cubic Al (space group Fm$\bar{3}$m), adsorbed atomic N on the (111) surface, unreconstructed, with the B step (close-packed, with a triangular microfacet), on the vicinal (332) surface with terraces 13.1 Å wide, one N per 8.5 Å of step, with N at the step, in an fcc hollow, bonded to 2 Al of the step's edge and 1 Al of the terrace | RPBE on rescaled PBEsol geometries (remark: not checked against measurements) | energy relative to the most stable terrace site: -0.09 eV